Calculated properties

r2SCAN+rVV10 gives a free-standing HfO₂ slab (parent phase: monoclinic P21/c, orientation: (001), cation layers: 6) (2×1 cell, bare, doped with 2 Y for Hf and 1 O vacancy per 53 Å² cell, dopants in the middle layers) (remark: not checked against measurements; the doped film is only metastable; the k-mesh can miss a band edge) an ionisation potential referenced to the higher of the two faces' vacuum levels of 7.41 eV, an ionization energy of the surface with the lower vacuum level of 7.26 eV, an electron affinity of the surface with the higher vacuum level of 3.56 eV, an electron affinity relative to the lower of the film's two vacuum levels of 3.41 eV and a calculated band-gap energy (counting any surface states) of 3.86 eV. rev-vdW-DF2 gives gaseous Zr2Cl8 in the saturated vapor over solid ZrCl4 (chain structure, space group P2/c, 2 formula units per primitive cell) (remark: this method missed its lab check on differences between like compounds; melting and decomposition are ignored; this functional's sublimation energies depend on the pseudopotentials) a mol. frac. at temp. where VP is 1 Torr of 1.1e-05. transition-state theory on optB88-vdW//r2SCAN+rVV10 predicts that the reaction CHO2* + H2 → HCOOH + H* at a full inhibitor layer of HCOOH (bound by HCOOH + NH2* → CHO2* + NH3; 4.3 per nm²) on a-Si₃N₄ with 4.3 NH₂/nm² and 4.3 NH/nm² (1.16 nm² cell, gas at 10 Pa) (remark: r2SCAN+rVV10 missed its lab check on layers' densities and losses; its edge-sharing tetrahedra may be unusually reactive; one patch of a glass that a learned potential made; the slab has a lower form) has an Arrhenius activation energy Ea with the adsorbed state as initial state, T = 250 °C of 2.03 eV, a log10 of the first-order rate constant for reaction of the adsorbed species, in s⁻¹, at 250 °C of -9.1, a log10(k_−1/s⁻¹) for the reverse step at 250 °C of 2.8 and a log10 γ (γ = reaction probability per collision) at 250 °C of -21.8. DFT-r2SCAN gives a Zn atom (bonded to 4 O; 2.68 Å from the defect) at an O vacancy (charge +2; the missing O was bonded to 4 Zn; nearest metals Zn at 2.4 Å, Zn at 2.5 Å, Zn at 2.5 Å, Zn at 2.7 Å and Zn at 3.6 Å) in amorphous Ga-Zn oxide (Ga:Zn = 1:5) (remark: such values missed their lab check; a learned potential made the glass) a ⁶⁷Zn NMR quadrupolar coupling parameter C_Q of 36.5 MHz and an asymmetry parameter of the nuclear quadrupole interaction of 0.22. harmonic transition-state theory on r2SCAN+rVV10//rev-vdW-DF2 predicts that the reaction CH3NC(CH3)NCH* + O* → CH3NC(CH3)NC* + OH* on Ru(10-15) (remark: the same calculation in rev-vdW-DF2 missed its lab check on barriers) has a log₁₀(k1/s⁻¹), forward step, per site with θ = 1 for each adsorbed reactant, T = 200 °C of -0.6, a log₁₀(k1/s⁻¹), forward step, per site with θ = 1 for each adsorbed reactant, T = 300 °C of 1.9, a log₁₀(k1/s⁻¹), forward step, per site with θ = 1 for each adsorbed reactant, T = 400 °C of 3.7 and a common logarithm of the rate constant of the back reaction in s⁻¹ per site, at 300 °C and unit coverages of 0.1. transition-state theory on rev-vdW-DF2//r2SCAN+rVV10 gives MoCl5 adsorbed on a full inhibitor layer of aniline (bound by aniline → C6H6N* + ½ H2; 2.6 per nm²) on Mo(110) (clean surface) (1.54 nm² cell, gas at 10 Pa) (remark: not checked against measurements; each molecule is taken to wait as the bound ion; the adsorbed precursor is ionized, so this holds only at about one per cell; with estimated vibrations) a log10 θeq of the intact molecule at 400 °C, neglecting reactions of -0.3. RPBE//PBE0-D3(BJ) predicts that the gas-phase reaction Ir(EtCp)(chd) → Ir(CH3)(chd) + cyclo[C(CH2)CHCHCHCH] (chd: 1,3-cyclohexadiene) (remark: not checked against measurements) has a heat of reaction, ΔH, at 298 K of 236.2 kJ mol⁻¹. r2SCAN+rVV10 gives a surface Co atom (bonded to 7 Si, and to Se of the adsorbate; 0.4 Å below the adsorbate-free surface's top heavy atom) beside intact adsorbed H2Se on adsorbate-free CoSi₂(111) cut to expose an intact Si-Co-Si sandwich layer (coverage 0.91 per nm²) (remark: at best metastable, as a reacted form is lower) a Co-Si bond length (min) of 2.30 Å, a longest Co–Si bond of 2.48 Å and a r(Co_surf–Se_ads) of 2.38 Å. r2SCAN with a full core hole gives an O atom (neighbours Ga at 1.82 Å (which has 4 O), Zn at 1.89 Å (3 O), In at 2.17 Å (6 O)) in InGaZnO₄ with an amorphous structure (defect-free, quenched sample 3, 1 eV broadening, energy scale calibrated to ZnO's measured peak) (remark: not checked against measurements; a learned potential made the glass) a σ_peak (O K-edge absorption, 1st of 3 peaks) of 1.13 Mb, a maximum cross-section σ_max of O K-edge absorption peak 2 of 3 of 0.95 Mb and an O K-edge XANES peak cross-section (peak 3 of 3) of 0.44 Mb. r2SCAN on r2SCAN+rVV10 geometries predicts that the reaction Si-N + HF → Si-F + H-N of one molecule with one Si-N bond in a-SiN:H with 20 at.% H (Si₄₄N₆₂H₂₆ model) (at one 1.86 Å bond picked for a low product, with the attacked Si bonded to 4 N, and the leaving N to 3 Si at angles of 120° and 128° to the bond) (remark: not checked against measurements; the glass is a bond-switching model) has a reactant complex energy with respect to the isolated molecule and the empty glass of 0.24 eV. r2SCAN on r2SCAN+rVV10 geometries predicts that an O atom (in Cl2HfO; bonded to Hf; accepting an H bond from O) of the adsorbed product of the step O-HfCl3* + O → O-HfOCl2* + Cl (earlier: HfCl4 binds at O-H and loses Cl as HCl) on α-cristobalite SiO₂(101) slab with single (Q3) silanols at a coverage of 4.9 nm⁻² (coverage 0.61 per nm²) (remark: the product may have lower forms; less sure, as electrons probably drifted into a level that the hole pulls down) has an O Bader charge (core-hole state, incl. hole charge) of -0.66 e, an O local magnetic moment (spin part, with core hole) of 0.11 μ_B and a number of electrons gained by the adsorbate on core-hole formation from Bader analysis, which overestimates the charge transfer of 0.28. r2SCAN-D4//PBE0-D3(BJ) gives the gas-phase reaction CoCp2 + H2 → CoCpH + CpH (remark: not checked against measurements; the saddle lies below the separated products; a ground state's spin is unsure; the products need a change of spin; oxidative addition wasn't searched) a one-step barrier height in enthalpy at 298 K with respect to the free reactants of 127.9 kJ mol⁻¹. HSE06 ΔSCF gives an Al atom (bonded to 5 O at 1.72 to 2.01 Å; 4.8 Å into the amorphous Al2SiO5 from the interface at the Ga face (0001) of GaN) in a stack of Al₂SiO₅/GaN(0001) interface (remark: atoms' shifts narrowly missed their lab check; one small model of the interface; the frozen core made Al's shifts 12% off in test molecules) an EB − ⟨EB⟩ for Al 2p (average taken inside the amorphous Al₂SiO₅) of 0.06 eV. (RPA+rSE)@PBEsol//r2SCAN+rVV10 predicts that the reaction HCl(g) → HCl(surface, split or whole) on hydroxylated monoclinic HfO2(-111), with 2.3 terminal OH and 2.3 bridging OH per nm², after adsorbing 0.8 HCl per nm² (1.31 nm² cell) (remark: not checked against measurements; rSE may overbind here) has a cumulative average reaction energy up to this coverage, starting from zero of -1.77 eV. r2SCAN+rVV10 predicts that the band of the Ge-H stretch of GeH2 bonded to two Si (the higher in wavenumber of 2 such; one mode per cell) at the reacting site before the step H* + H* → H2(g) (with both atoms from the first of two neighbouring top atoms that aren't dimerised (SiH-H and GeH-H); each site atom also has an outer H) on hydrogen-terminated Si(001) 2×1 surface (2.4 nm² cell) (remark: not checked against measurements; this method's intensities are noisy on Si and Ge, and weak ones by twofold or more) has a per-cell infrared absorption intensity for light polarized normal to the surface of 9.4 km/mol. r2SCAN-D4//ωB97X-D3(BJ) predicts that the gas-phase dissociative electron attachment e⁻ + Ta(SiMe3)Cl4 → Ta(SiMe3)Cl3 + Cl⁻ (remark: not checked against measurements) has a 0 K thermochemical threshold energy of 0.45 eV.